Calculations on PbCd2S3 (P3m1) with PBEsol0 yield a calculated band gap E_g of 2.61 eV.
Calculations on orthorhombic CS2 (Cmce) (at p = 1.5 GPa) with MS1 (remark: doubtful) yield an effective mass of electrons of 0.93 m_e.